At the r2SCAN+rVV10 level, MgRhSn4 [I4/mcm] shows a formation enthalpy of -0.24 eV atom⁻¹.
At the r2SCAN level, Ga7Li2 [No. 160] shows a formation enthalpy of -0.23 eV atom⁻¹.
At the r2SCAN+rVV10 level, NiAs-type BiRh shows a formation enthalpy of -0.20 eV atom⁻¹.
At the r2SCAN+U level, O4SnV [No. 65] shows a formation enthalpy of -2.19 eV atom⁻¹.
According to r2SCAN, Ba15F24O4Zn [No. 8] has a formation enthalpy of -3.79 eV atom⁻¹.
According to r2SCAN, D0a Cu3Ti has a formation enthalpy of -0.10 eV atom⁻¹.
At the r2SCAN level, SbTiZr [No. 139] shows a formation enthalpy of -0.73 eV atom⁻¹.
According to r2SCAN+rVV10, ScGeTe3 [P21/m] has a formation enthalpy of -0.68 eV atom⁻¹.
According to r2SCAN+rVV10, Sb2Te4Zn [No. 166] has a formation enthalpy of -0.17 eV atom⁻¹.
According to r2SCAN+rVV10, paracostibite (cobalt antimony sulfide) has a formation enthalpy of -0.40 eV atom⁻¹.
At the r2SCAN level, BZr2 [No. 87] shows a formation enthalpy of -0.41 eV atom⁻¹.
At the r2SCAN level, NiO6Pt2Zn [No. 65] shows a formation enthalpy of -0.97 eV atom⁻¹.
At the r2SCAN+rVV10 level, Ac5Te7 [No. 12] shows a formation enthalpy of -1.85 eV atom⁻¹.
At the r2SCAN level, Cs3LaO8V2 [No. 164] shows a formation enthalpy of -2.78 eV atom⁻¹.
According to r2SCAN, O32Sn3TiZr12 [No. 217] has a formation enthalpy of -3.32 eV atom⁻¹.
According to r2SCAN, NTi2Zr [No. 65] has a formation enthalpy of -1.11 eV atom⁻¹.